Simulation summary

When LuBiO3 [R3c] is calculated with r2SCANh, the theoretical least direct gap is 4.48 eV, the theoretical band gap with spin-orbit coupling is 3.85 eV, the density is 9.34 g/cm³ and the energy above competing phases is 46 meV/atom.
When the (211) surface of PtPb2 [I4/mcm] is calculated with DFT (r2SCAN), the work function is 4.00 eV.
We ran r2SCAN+U on SrCaCr(PO4)2 [P-1] (remark: without scattering by spins) and found that its lattice thermal conductivity along a at 300 K by the Boltzmann equation in r2SCAN+U is 1.98 W/(m K), its lattice thermal conductivity along b at 300 K by the Boltzmann equation in r2SCAN+U is 1.98 W/(m K), its lattice thermal conductivity along c at 300 K by the Boltzmann equation in r2SCAN+U is 2.08 W/(m K), its lattice thermal conductivity in its best direction at 300 K by the Boltzmann equation in r2SCAN+U is 2.43 W/(m K) and its mean lattice thermal conductivity with one isotope of each element at 300 K by the Boltzmann equation in r2SCAN+U is 2.05 W/(m K).
When Hf2Sb3Te [Cm] is calculated with r2SCAN+rVV10, the volume is 24.6 Å³ per atom.
When AlSiTe3 [P-31m] is calculated with r2SCAN+rVV10, the exfoliation energy is 16.8 meV/Å².
When Cu2ZnSnTe2Se2 [C2] is calculated with r2SCAN+rVV10, the free path beyond which half of the heat is carried at 300 K by the Boltzmann equation in r2SCAN is 129.1 nm and the share of the heat-carrying phonons' scattering that is by four-phonon collisions at 300 K by the Boltzmann equation in r2SCAN is 14.6 %.
We ran AMSET without the carriers' screening of phonons (r2SCAN's bands fitted to HSE06's, with spin-orbit coupling) on Mg2CdO3 [P-3m1] and found that its share of polar phonons in the pure crystal's scattering of electrons at 900 K is 99 %, its ratio of the best axis's peak power factor with electrons at 900 K by AMSET to the worst axis's at that doping is 1.0, its peak power factor with electrons at 900 K by AMSET along the best axis is 2.1 μW/(cm K²), its conductivity with 10¹⁹ electrons per cm³ at 900 K by AMSET is 18 S/cm and its mobility with 10¹⁹ electrons per cm³ at 900 K by AMSET is 11 cm²/(V s).
We ran DFT (r2SCAN) on SrZrGe2O7 [C2] (temperature: 300) and found that its lattice thermal conductivity in its best direction at 300 K by the Boltzmann equation in r2SCAN is 3.10 W/(m K), its mean lattice thermal conductivity with one isotope of each element at 300 K by the Boltzmann equation in r2SCAN is 2.48 W/(m K), its share of the heat-carrying phonons' scattering that is by four-phonon collisions at 300 K by the Boltzmann equation in r2SCAN is 21.2 %, its free path beyond which half of the heat is carried at 300 K by the Boltzmann equation in r2SCAN is 5.1 nm, its lattice thermal conductivity along a at 300 K by the Boltzmann equation in r2SCAN is 2.67 W/(m K) and its lattice thermal conductivity along b at 300 K by the Boltzmann equation in r2SCAN is 1.82 W/(m K).